Computed values

[LC-ωPBE-D3(BJ)/SMD//B3LYP-D4] aqueous cleavage of the In-O bond of In(OH)2(H2O)-OZn(OH)(H2O)2 (a cluster model of an oxide of In, Ga, Zn or Sn, such as IGZO or ITO) by HF with H3O⁺, pathway with the new ligand coordinating to the metal first, 3 additional explicit waters, preformed etchant complex at 1 mol/L (remark: this method missed its lab check; the change with temperature is unreliable; the metal has fewer neighbors than in many solids, so may react far more easily than its film; the metal may hold too few waters; ωB97M-V's barriers on metals are below measured ones; forms with a further bridge, which can be much lower, were left out): decadic logarithm of the Eyring–Polanyi rate per bond in s⁻¹ at 80 °C with the pre-formed etchant complex at 1 mol dm⁻³ = 6.1
[ωB97M-V/C-PCM//B3LYP-D4] aqueous F⁻-assisted H2O2 oxidation of the Si-H bond of SiH2(GeH3)-H, a cluster model for SiGe, 3 extra waters included explicitly, relative to the preassociated etchant at 1 M, multistep oxidation path (remark: this method missed its lab check; the change with temperature is unreliable): decadic logarithm of the Eyring–Polanyi rate per bond in s⁻¹ at 80 °C with the pre-formed etchant complex at 1 mol dm⁻³ = -6.5
[PBE0-D3(BJ)/SMD//B3LYP-D4] aqueous oxidation of the Si-P bond of SiH2(OH)-PH2 (a cluster model of phosphorus-doped silicon) by ClO⁻, 1 M etchant, +3 explicit H2O, multi-step oxidation (remark: this method missed its lab check; the change with temperature is unreliable; only the oxidant's O transfer was searched, and its Cl transfer may be much faster): base-10 logarithm of the per-bond Eyring rate in s⁻¹ at 80 °C and an etchant concentration of 1 mol L⁻¹ = 5.8
[LC-ωPBE-D3(BJ)/SMD//B3LYP-D4] the aqueous cleavage of the Si-C bond of Si(OSiH3)(OH)2-CH3 (a cluster model of a low-k organosilicate) by NH2O⁻, 3 further explicit waters, etchant at 1 mol/L, associative path (remark: this method missed its lab check; the change with temperature is unreliable; B3LYP-D4 and ωB97M-V disagree, so the saddle may be misplaced): base-10 logarithm of the per-bond Eyring rate in s⁻¹ at 80 °C and an etchant concentration of 1 mol L⁻¹ = -10.4
[LC-ωPBE-D3(BJ)/SMD//B3LYP-D4] acidic Si–Ge hydrolysis (cluster: SiH(GeH3)2-GeH3, model for: SiGe, etchant: aq. H3O⁺), extra explicit H2O: 3, etchant: 1 mol/L, pathway: direct, no adduct (remark: this method missed its lab check; the change with temperature is unreliable; probably too high, as the hydronium must stay beside the bond; ωB97M-V's barriers for Ge and SiGe are far above those from measured etch rates): base-10 logarithm of the per-bond Eyring rate in s⁻¹ at 80 °C and an etchant concentration of 1 mol L⁻¹ = -16.0, base-10 logarithm of the per-bond Eyring rate in s⁻¹ at 160 °C and an etchant concentration of 1 mol L⁻¹ = -12.5
[ωB97M-V/C-PCM//B3LYP-D4] H2O2-induced oxidation in water of the Ge–Se linkage in a GeH2(OH)–SeGeH3 cluster representing GeSe, 1 M etchant, +3 explicit H2O, multi-step oxidation (remark: this method missed its lab check; the change with temperature is unreliable; B3LYP-D4 and ωB97M-V disagree, so the saddle may be misplaced; probably too high, as this functional overestimates saddles with a long O-O bond): base-10 logarithm of the per-bond Eyring rate in s⁻¹ at 80 °C and an etchant concentration of 1 mol L⁻¹ = -9.7
[ωB97M-V/C-PCM//B3LYP-D4] the aqueous cleavage of the Si-H bond of Si(SiH3)2F-H (a cluster model of silicon) by water (helped by NH3), 3 further explicit waters, etchant at 1 mol/L, associative path (remark: this method missed its lab check; the change with temperature is unreliable): base-10 logarithm of the per-bond Eyring rate in s⁻¹ at 80 °C and an etchant concentration of 1 mol L⁻¹ = 2.7
[r2SCAN-D4/SMD//B3LYP-D4] the aqueous cleavage of the In-As bond of In(OH)2(H2O)-AsH2 (a cluster model of InAs) by H2SO4, 3 further explicit waters, etchant at 1 mol/L, its parts already together, a path on which the metal first binds the new group (remark: this method missed its lab check; the change with temperature is unreliable; the metal has fewer neighbors than in many solids, so may react far more easily than its film; the metal may hold too few waters; ωB97M-V's barriers on metals are below measured ones): decadic logarithm of the Eyring–Polanyi rate per bond in s⁻¹ at 80 °C with the pre-formed etchant complex at 1 mol dm⁻³ = 0.6, decadic logarithm of the Eyring–Polanyi rate per bond in s⁻¹ at 160 °C with the pre-formed etchant complex at 1 mol dm⁻³ = 2.8
[r2SCAN-D4/SMD//B3LYP-D4] oxidation of the Si–Ge linkage in the SiGe model compound Si(GeH3)(OH)F–GeH3 with AcOOH in H2O, 1 M etchant, +3 explicit H2O, multi-step oxidation (remark: this method missed its lab check; the change with temperature is unreliable; ωB97M-V's barriers for Ge and SiGe are far above those from measured etch rates): base-10 logarithm of the per-bond Eyring rate in s⁻¹ at 80 °C and an etchant concentration of 1 mol L⁻¹ = 5.9
[r2SCAN-D4/SMD//B3LYP-D4] the aqueous cleavage of the B-O bond of B(OH)2-OSi(OH)3 (a cluster model of borosilicate glass) by water, 2 further explicit waters, in pure water, associative path (remark: this method missed its lab check; the change with temperature is unreliable): log10 k (Eyring, per bond, k in s⁻¹, 80 °C, pure water) = 2.8, log10 k (Eyring, per bond, k in s⁻¹, 160 °C, pure water) = 2.8
[PBE0-D3(BJ)/SMD//B3LYP-D4] Si–O bond-breaking reaction of H3PO4 with the tin silicate cluster Si(OH)3-OSn(OH)3 in water, 3 additional explicit H₂O, etchant at 1 mol L⁻¹, associative reaction path (remark: this method missed its lab check; the change with temperature is unreliable; the metal has fewer neighbors than in many solids, so may react far more easily than its film; the metal may hold too few waters; forms with a further bridge, which can be much lower, were left out): base-10 logarithm of the per-bond Eyring rate in s⁻¹ at 80 °C and an etchant concentration of 1 mol L⁻¹ = 4.2, base-10 logarithm of the per-bond Eyring rate in s⁻¹ at 160 °C and an etchant concentration of 1 mol L⁻¹ = 5.7
[r2SCAN-D4/SMD//B3LYP-D4] aqueous Ga-As scission with HF as the etching species (Ga(OH)2(H2O)-AsH2 cluster for GaAs), microsolvated with 1 extra explicit H₂O, c(etchant) = 1 mol L⁻¹, new group adds to the metal first (remark: this method missed its lab check; the change with temperature is unreliable; the metal has fewer neighbors than in many solids, so may react far more easily than its film; the metal may hold too few waters; ωB97M-V's barriers on metals are below measured ones): base-10 logarithm of the per-bond Eyring rate in s⁻¹ at 80 °C and an etchant concentration of 1 mol L⁻¹ = 3.5
[ωB97M-V/C-PCM//B3LYP-D4] breaking of the Hf–O bond of cluster Hf(OH)3–OY(OH)2(H2O) (model of doped or mixed HfO2) by OH⁻ ions in water, 1 M etchant, +3 explicit H2O, hydrolytic cleavage (remark: this method missed its lab check; the change with temperature is unreliable; the metal has fewer neighbors than in many solids, so may react far more easily than its film; the metal may hold too few waters; ωB97M-V's barriers on metals are below measured ones; forms with a further bridge, which can be much lower, were left out): base-10 logarithm of the per-bond Eyring rate in s⁻¹ at 80 °C and an etchant concentration of 1 mol L⁻¹ = 3.3
[ωB97M-V/C-PCM//B3LYP-D4] acid-promoted hydrolysis of the Sn–N linkage in Sn(OH)3-NHSn(OH)3, a molecular model of surface-oxidised tin nitride, by H3O⁺ in the aqueous phase, 1 M etchant, +3 explicit H2O, hydrolytic cleavage (remark: this method missed its lab check; the change with temperature is unreliable; rough, as its top isn't a saddle; the metal has fewer neighbors than in many solids, so may react far more easily than its film; the metal may hold too few waters; ωB97M-V's barriers on metals are below measured ones; forms with a further bridge, which can be much lower, were left out): base-10 logarithm of the per-bond Eyring rate in s⁻¹ at 80 °C and an etchant concentration of 1 mol L⁻¹ = 2.4, base-10 logarithm of the per-bond Eyring rate in s⁻¹ at 160 °C and an etchant concentration of 1 mol L⁻¹ = 4.2
[r2SCAN-D4/SMD//B3LYP-D4] aqueous cleavage of the Ge-Ge bond of Ge(OGeH3)2(GeH3)-GeH3 (a cluster model of germanium under its native oxide) by water, extra explicit H2O: 3, medium: pure water, mechanism: associative (remark: this method missed its lab check; the change with temperature is unreliable; ωB97M-V's barriers for Ge and SiGe are far above those from measured etch rates): log10 k (Eyring, per bond, k in s⁻¹, 80 °C, pure water) = -7.3, log10 k (Eyring, per bond, k in s⁻¹, 160 °C, pure water) = -5.4
[PBE0-D3(BJ)/SMD//B3LYP-D4] aqueous cleavage of the Hf-O bond of Hf(OH)3-OZr(OH)3 (a cluster model of doped or mixed HfO2) by acid hydrolysis with H3O⁺, 1 M etchant, +3 explicit H2O, hydrolytic cleavage (remark: this method missed its lab check; the change with temperature is unreliable; a lower path may exist; the metal has fewer neighbors than in many solids, so may react far more easily than its film; the metal may hold too few waters; ωB97M-V's barriers on metals are below measured ones; forms with a further bridge, which can be much lower, were left out): base-10 logarithm of the per-bond Eyring rate in s⁻¹ at 80 °C and an etchant concentration of 1 mol L⁻¹ = 4.1, base-10 logarithm of the per-bond Eyring rate in s⁻¹ at 160 °C and an etchant concentration of 1 mol L⁻¹ = 5.4
[r2SCAN-D4/SMD//B3LYP-D4] Si–C bond cleavage by aqueous OH⁻ in the low-k organosilicate cluster model Si(OH)3-CH3, 4 additional explicit H₂O, etchant at 1 mol L⁻¹, associative reaction path (remark: this method missed its lab check; the change with temperature is unreliable; B3LYP-D4 and ωB97M-V disagree, so the saddle may be misplaced): base-10 logarithm of the per-bond Eyring rate in s⁻¹ at 80 °C and an etchant concentration of 1 mol L⁻¹ = -7.6
[DLPNO-CCSD(T)/CBS//B3LYP-D4 plus ωB97M-V/SMD solvation] Ti–N bond cleavage in TiF3-NH2 (a cluster model of an oxidized titanium nitride surface) by OH⁻ in aqueous solution, 1 M etchant, +3 explicit H2O, hydrolytic cleavage (remark: this method missed its lab check; the change with temperature is unreliable; the metal has fewer neighbors than in many solids, so may react far more easily than its film; the metal may hold too few waters; ωB97M-V's barriers on metals are below measured ones): base-10 logarithm of the per-bond Eyring rate in s⁻¹ at 80 °C and an etchant concentration of 1 mol L⁻¹ = 7.7
[PBE0-D3(BJ)/SMD//B3LYP-D4] the aqueous cleavage of the Sn-O bond of Sn(OH)3-OSn(OH)3 (a cluster model of SnO2) by water (helped by NH3), 3 further explicit waters, etchant at 1 mol/L, hydrolysis (remark: this method missed its lab check; the change with temperature is unreliable; the metal has fewer neighbors than in many solids, so may react far more easily than its film; the metal may hold too few waters; ωB97M-V's barriers on metals are below measured ones; forms with a further bridge, which can be much lower, were left out): base-10 logarithm of the per-bond Eyring rate in s⁻¹ at 80 °C and an etchant concentration of 1 mol L⁻¹ = 6.2
[ωB97M-V/C-PCM//B3LYP-D4] Br2-induced oxidation in water of the Ge–Te linkage in a GeH2(OH)–TeGeH3 cluster representing GeTe, 1 M etchant, +3 explicit H2O, multi-step oxidation (remark: this method missed its lab check; the change with temperature is unreliable): base-10 logarithm of the per-bond Eyring rate in s⁻¹ at 80 °C and an etchant concentration of 1 mol L⁻¹ = 5.9
[ωB97M-V/C-PCM//B3LYP-D4] GeHF2-SiH3 + HO2⁻ reaction in aqueous solution (Ge–Si bond oxidation, SiGe cluster model), 1 M etchant, +3 explicit H2O, multi-step oxidation (remark: this method missed its lab check; the change with temperature is unreliable; counts from a minimum that may not be reached; ωB97M-V's barriers for Ge and SiGe are far above those from measured etch rates): base-10 logarithm of the per-bond Eyring rate in s⁻¹ at 80 °C and an etchant concentration of 1 mol L⁻¹ = 3.1
[LC-ωPBE-D3(BJ)/SMD//B3LYP-D4] breaking of the silicon–oxygen bond of Si(OSiH3)(OH)F-OSiH3, a cluster mimicking SiO2, by the F⁻ anion with the NH4⁺ cation in water, 3 more waters included explicitly, 1 mol dm⁻³ etchant with its components already associated, proceeds associatively (remark: this method missed its lab check; the change with temperature is unreliable): decadic logarithm of the Eyring–Polanyi rate per bond in s⁻¹ at 80 °C with the pre-formed etchant complex at 1 mol dm⁻³ = 0.2
[ωB97M-V/C-PCM//B3LYP-D4] aqueous OH⁻ etching of the Si-O bond of Si(OH)2F-OH, 3 additional explicit H₂O, etchant at 1 mol L⁻¹, associative reaction path (remark: this method missed its lab check; the change with temperature is unreliable): base-10 logarithm of the per-bond Eyring rate in s⁻¹ at 80 °C and an etchant concentration of 1 mol L⁻¹ = 5.4
[r2SCAN-D4/SMD//B3LYP-D4] H3O⁺-promoted acid hydrolysis of the Si-F bond of the halogen-etched Si model cluster Si(SiH3)3-F in water, 4 additional explicit H₂O, etchant at 1 mol L⁻¹, associative reaction path (remark: this method missed its lab check; the change with temperature is unreliable; rough, as its top isn't a saddle; probably too high, as the hydronium must stay beside the bond): base-10 logarithm of the per-bond Eyring rate in s⁻¹ at 80 °C and an etchant concentration of 1 mol L⁻¹ = 0.2, base-10 logarithm of the per-bond Eyring rate in s⁻¹ at 160 °C and an etchant concentration of 1 mol L⁻¹ = 1.1
[ωB97M-V/C-PCM//B3LYP-D4] low-k OSG Si-C scission by OH⁻(aq) with N(CH3)4⁺(aq) (cluster model Si(OSiH3)(OH)2-CH3), 3 more waters included explicitly, 1 mol dm⁻³ etchant with its components already associated, proceeds associatively (remark: this method missed its lab check; the change with temperature is unreliable; B3LYP-D4 and ωB97M-V disagree, so the saddle may be misplaced): decadic logarithm of the Eyring–Polanyi rate per bond in s⁻¹ at 80 °C with the pre-formed etchant complex at 1 mol dm⁻³ = -5.8
[PBE0-D3(BJ)/SMD//B3LYP-D4] reaction in water of the H2PO4⁻ anion with the silicon nitride model compound Si(NHSiH3)F2-NHSiH3 to break the Si–N bond, 3 additional explicit H₂O, etchant at 1 mol L⁻¹, associative reaction path (remark: this method missed its lab check; the change with temperature is unreliable; ωB97M-V's Si-N barriers are far below those from measured etch rates): base-10 logarithm of the per-bond Eyring rate in s⁻¹ at 80 °C and an etchant concentration of 1 mol L⁻¹ = 5.5, base-10 logarithm of the per-bond Eyring rate in s⁻¹ at 160 °C and an etchant concentration of 1 mol L⁻¹ = 5.0
[DLPNO-CCSD(T)/CBS//B3LYP-D4 plus ωB97M-V/SMD solvation] aqueous cleavage of the Si-O bond of Si(CH3)2-O in the ring Si(CH3)2O(SiH2O) (a cluster model of a low-k organosilicate) by HF, 3 additional explicit H₂O, etchant at 1 mol L⁻¹, associative reaction path (remark: this method missed its lab check; the change with temperature is unreliable; a structure keeps a stray imaginary mode): base-10 logarithm of the per-bond Eyring rate in s⁻¹ at 80 °C and an etchant concentration of 1 mol L⁻¹ = 5.1
[PBE0-D3(BJ)/SMD//B3LYP-D4] aqueous In-As scission with HF as the etching species (In(OH)2(H2O)-AsH2 cluster for InAs), no further explicit waters, etchant at 1 mol/L, a path on which the metal first binds the new group (remark: this method missed its lab check; the change with temperature is unreliable; the metal has fewer neighbors than in many solids, so may react far more easily than its film; the metal may hold too few waters; ωB97M-V's barriers on metals are below measured ones): base-10 logarithm of the per-bond Eyring rate in s⁻¹ at 80 °C and an etchant concentration of 1 mol L⁻¹ = -2.7
[PBE0-D3(BJ)/SMD//B3LYP-D4] Si-Si bond cleavage in SiH(SiH3)2-SiH3 (a cluster model of silicon) by HF2⁻ in aqueous solution, 4 additional explicit H₂O, etchant at 1 mol L⁻¹, associative reaction path (remark: this method missed its lab check; the change with temperature is unreliable): base-10 logarithm of the per-bond Eyring rate in s⁻¹ at 80 °C and an etchant concentration of 1 mol L⁻¹ = -7.6
[LC-ωPBE-D3(BJ)/SMD//B3LYP-D4] aqueous In-O scission with H3PO4 as the etching species (In(OH)F(H2O)-OIn(OH)2(H2O) cluster for In2O3), 3 additional explicit water molecules, 1 M etchant, pathway in which the metal first binds the incoming group (remark: this method missed its lab check; the change with temperature is unreliable; the metal has fewer neighbors than in many solids, so may react far more easily than its film; the metal may hold too few waters; ωB97M-V's barriers on metals are below measured ones; forms with a further bridge, which can be much lower, were left out): base-10 logarithm of the per-bond Eyring rate in s⁻¹ at 80 °C and an etchant concentration of 1 mol L⁻¹ = 5.7, base-10 logarithm of the per-bond Eyring rate in s⁻¹ at 160 °C and an etchant concentration of 1 mol L⁻¹ = 6.8
[r2SCAN-D4/SMD//B3LYP-D4] aqueous cleavage of the Si-Si bond of SiF2-Si on an edge of a ten-atom cage cut from silicon and capped with H, as on a (100) face (a cluster model of silicon) by acid hydrolysis with H3O⁺, 3 additional explicit H₂O, etchant at 1 mol L⁻¹, associative reaction path (remark: this method missed its lab check; the change with temperature is unreliable; rough, as its top isn't a saddle; probably too high, as the hydronium must stay beside the bond): base-10 logarithm of the per-bond Eyring rate in s⁻¹ at 80 °C and an etchant concentration of 1 mol L⁻¹ = -8.7, base-10 logarithm of the per-bond Eyring rate in s⁻¹ at 160 °C and an etchant concentration of 1 mol L⁻¹ = -6.8
[PBE0-D3(BJ)/SMD//B3LYP-D4] the aqueous cleavage of the Si-N bond of Si(NH2)2(OH)-NHSiH3 (a cluster model of silicon nitride) by F⁻, 6 further explicit waters, etchant at 1 mol/L, associative path (remark: this method missed its lab check; the change with temperature is unreliable; ωB97M-V's Si-N barriers are far below those from measured etch rates): base-10 logarithm of the per-bond Eyring rate in s⁻¹ at 80 °C and an etchant concentration of 1 mol L⁻¹ = 4.3